Computed values

an antiparallel bilayer of MgBr2 in AbC AcB stacking (sites lettered from the bottom, anions in capitals) was studied in rev-vdW-DF2 (remark: not checked against measurements; sensitive to the choice of valence shells), where its interlayer spacing between the facing atomic planes equals 3.261 Å.
a bilayer of SnSSe (S-Sn-Se from the bottom) in AbC BaC stacking (sites lettered from the bottom, anions in capitals) was studied in r2SCAN+rVV10, where its interlayer spacing between the facing atomic planes equals 3.070 Å, its interlayer shear mode of rigid layers equals 17.9 cm-1 and its interlayer breathing mode of rigid layers equals 28.2 cm-1.
Within LDA, a bilayer of H-WSeTe (Te-W-Se from the bottom) on H-WSeTe (Se-W-Te from the bottom) in AbA BaB stacking (sites lettered from the bottom, anions in capitals) (remark: not checked against measurements) is found to have an interlayer spacing between the facing atomic planes of 3.337 Å, an interlayer shear mode of rigid layers of 20.1 cm-1 and an interlayer breathing mode of rigid layers of 26.0 cm-1.
a bilayer of HfSSe (Se-Hf-S from the bottom) on HfSSe (S-Hf-Se from the bottom) in AbC AcB stacking (bottom-up stacking notation, uppercase anions) was studied in LDA (remark: not checked against measurements), where its interlayer spacing between the facing atomic planes equals 2.974 Å, its electrostatic potential step (vacuum above minus below) equals 116.5 mV, its interlayer shear mode of rigid layers equals 13.7 cm-1, its interlayer breathing mode of rigid layers equals 30.9 cm-1 and its mean electrostatic potential at the upper layer's atoms minus the lower's equals 96.0 mV.
Within r2SCAN+rVV10, a parallel bilayer of GaSe-type AlSe in AbbA BccB stacking (bottom-up stacking notation, uppercase anions) is found to have an interlayer spacing between the facing atomic planes of 3.376 Å, an interlayer shear mode of rigid layers of 14.2 cm-1 and an interlayer breathing mode of rigid layers of 28.5 cm-1.
an antiparallel bilayer of H-WTe2 in AbA BaB stacking (bottom-up stacking notation, uppercase anions) was studied in optB86b-vdW (remark: not checked against measurements; sensitive to the choice of valence shells), where its interlayer spacing between the facing atomic planes equals 3.408 Å.
monolayer MgBr2 on monolayer ZrSe2 (parallel, AbC AbC stacking) (site order bottom to top, uppercase = anion, coherently strained layers) was studied in LDA (remark: not checked against measurements), where its interlayer spacing between the facing atomic planes equals 3.016 Å, its electrostatic potential step (vacuum above minus below) equals 179.1 mV, its interlayer shear mode of rigid layers equals 17.2 cm-1 and its interlayer breathing mode of rigid layers equals 33.4 cm-1.
Within rev-vdW-DF2, 2L WSSe (SWSe–SeWS, AbA BcB stacking) (ε_biaxial = +4%, registry given bottom first, anions in caps) (remark: not checked against measurements; sensitive to the choice of valence shells) is found to have an interlayer spacing between the facing atomic planes of 3.171 Å.
Within r2SCAN+rVV10, top-layer PtSSe (Se-Pt-S from the bottom) over bottom-layer GaS, AbbA BcA stacking (site order bottom to top, uppercase = anion, coherently strained layers) (remark: not checked against measurements) is found to have an interlayer spacing between the facing atomic planes of 3.220 Å, an electrostatic potential step (vacuum above minus below) of -864.1 mV, an interlayer shear mode of rigid layers of 14.6 cm-1, an interlayer breathing mode of rigid layers of 26.5 cm-1 and an electron transfer from the lower layer to the upper of 3.62 ×10¹² cm⁻².
Within LDA, a bilayer of WSiGeN4 (N-Si-N-W-N-Ge-N from the bottom) on WSi2N4 in AbBcBbA BcCaCcB stacking (site order bottom to top, uppercase = anion, coherently strained layers) (remark: not checked against measurements) is found to have an interlayer spacing between the facing atomic planes of 2.995 Å, an electrostatic potential step (vacuum above minus below) of -384.2 mV, an interlayer shear mode of rigid layers of 14.1 cm-1 and an interlayer breathing mode of rigid layers of 22.8 cm-1.